r²SCAN+rVV10 gives AgIn3As2Se2 (P-4m2) an enthalpy of formation of -0.42 eV atom⁻¹.

r2SCAN meta-GGA predicts that intermetallic FeNi7 (P4/mmm) has an enthalpy of formation of -0.06 eV atom⁻¹.

r2SCAN meta-GGA predicts that silver mercury indium sulfide (AgHg2InS4) (Cm) has an enthalpy of formation of -0.37 eV atom⁻¹.

r²SCAN+U gives Mn4OF6 (P4_2/nmc) an enthalpy of formation of -2.77 eV atom⁻¹.

r2SCAN meta-GGA predicts that Cu2AlBS4 (I-4) has an enthalpy of formation of -0.70 eV atom⁻¹.

r2SCAN meta-GGA gives BiGe4Te5 (Immm) an enthalpy of formation of 0.02 eV atom⁻¹.

r2SCAN meta-GGA gives yttrium indium oxide (Y4In2O) (I4/mmm) an enthalpy of formation of -1.30 eV atom⁻¹.

r²SCAN+U predicts that manganese gallium tin oxide (MnGaSnO5) (Pnnm) has an enthalpy of formation of -1.88 eV atom⁻¹.

r²SCAN+rVV10 gives barium hafnium nitride (BaHfN2) (P4/nmm) an enthalpy of formation of -1.65 eV atom⁻¹.

r2SCAN meta-GGA predicts that scandium zirconium nitride (Sc2Zr2N3) (C2/m) has an enthalpy of formation of -1.77 eV atom⁻¹.

r2SCAN meta-GGA predicts that Cu6ZnFe2Sn3S12 (I-4) has an enthalpy of formation of -0.51 eV atom⁻¹.

r²SCAN+rVV10 gives magnesium cadmium zinc sulfide (MgCdZn2S4) (I-4) an enthalpy of formation of -1.08 eV atom⁻¹.

r2SCAN meta-GGA predicts that ThAl4C4 (I4/m) has an enthalpy of formation of -0.33 eV atom⁻¹.

r2SCAN meta-GGA gives Cd3Te2Se (Cc) an enthalpy of formation of -0.63 eV atom⁻¹.

r2SCAN meta-GGA gives titanium iron phosphide (Ti3Fe5P4) (Pm) an enthalpy of formation of -0.81 eV atom⁻¹.

r²SCAN+rVV10 predicts that lanthanum titanium oxide (La3Ti4O12) (Amm2) has an enthalpy of formation of -3.62 eV atom⁻¹.